DFT results

hafnium oxide (HfO2) (Pca21), substitutional Si impurity at the Hf site paired with a substitutional N impurity at the O site, charge 0, spin 1/2, on the O site with 3 Hf at a mean 2.10 Å, about C1 symmetry, nucleus: O with 4 Hf at 2.11 to 2.27 Å, 2.88 Å from the atom with the most spin by PBEsol on HSE06 geometries (remark: this charge is never the stable one; the electron may be partly the host's own) → isotropic ¹⁷O hyperfine coupling a -5.32 MHz, axial ¹⁷O hyperfine coupling b (A∥ = a + 2b) -3.16 MHz, quadrupole coupling eQVzz/h of ¹⁷O -1.53 MHz, net spin on the atom (in its Voronoi cell) 0.019 electrons
monoclinic ZrO2 (P21/c), Nb on Zr's site next to Y on Zr's site, charge +1, spin 1/2, about C1 symmetry, nucleus: O with 2 Zr at 2.17 to 2.19 Å and 1 Y at 2.36 Å, with the most spin by HSE06 → isotropic ¹⁷O hyperfine coupling a -43.1 MHz, axial ¹⁷O hyperfine coupling b (A∥ = a + 2b) -122 MHz, quadrupole coupling eQVzz/h of ¹⁷O -14.9 MHz, field-gradient asymmetry η 0.26, net spin on the atom (in its Voronoi cell) 0.831 electrons, net s spin on the atom (in its PAW sphere) 0.011 electrons
corundum (Al2O3), substitutional Zr impurity at the Al site paired with a substitutional Ge impurity at the Al site, charge +1, spin 1/2, about C3 symmetry, nucleus: O with 4 Al at 1.86 to 1.98 Å, 4.89 Å from the atom with the most spin, mean of 3 alike by r2SCAN on HSE06 geometries (remark: this charge is never the stable one; in a test radical the isotropic part was over 25% off the all-electron value) → isotropic ¹⁷O hyperfine coupling a -4.04 MHz, axial ¹⁷O hyperfine coupling b (A∥ = a + 2b) -0.98 MHz
HfZrO4 (Pc), Ta on Hf's site, polar orthorhombic phase, Hf and Zr in alternate (001) planes, charge 0, spin 1/2, about C1 symmetry, nucleus: O with 1 Ta at 2.12 Å, 2 Zr at 2.15 to 2.25 Å and 1 Hf at 2.25 Å, 2.12 Å from the atom with the most spin by DD-PBE0 on HSE06 geometries → isotropic ¹⁷O hyperfine coupling a 1.23 MHz, axial ¹⁷O hyperfine coupling b (A∥ = a + 2b) -3.52 MHz, quadrupole coupling eQVzz/h of ¹⁷O 0.90 MHz, net spin on the atom (in its Voronoi cell) 0.040 electrons
anatase O2Ti, substitutional Ni impurity at the Ti site, charge +1, spin 1/2, about Cs symmetry, nucleus: O with 3 Ti at 1.92 to 2.00 Å, 2.74 Å from the atom with the most spin, mean of 2 alike by PBEsol on HSE06 geometries (remark: a lower, rearranged state exists) → isotropic ¹⁷O hyperfine coupling a -5.57 MHz, axial ¹⁷O hyperfine coupling b (A∥ = a + 2b) -8.26 MHz, quadrupole coupling eQVzz/h of ¹⁷O -1.04 MHz, net spin on the atom (in its Voronoi cell) 0.052 electrons
wurtzite ZnO (P63mc), Li on Zn's site next to Li on Zn's site, charge -1, spin 1/2, about C1 symmetry, nucleus: O with 2 Zn at 1.98 to 1.99 Å and 1 Li at 2.04 Å, with the most spin by PBEsol on HSE06 geometries → isotropic ¹⁷O hyperfine coupling a -16.1 MHz, axial ¹⁷O hyperfine coupling b (A∥ = a + 2b) -61.8 MHz, quadrupole coupling eQVzz/h of ¹⁷O -5.12 MHz, net spin on the atom (in its Voronoi cell) 0.435 electrons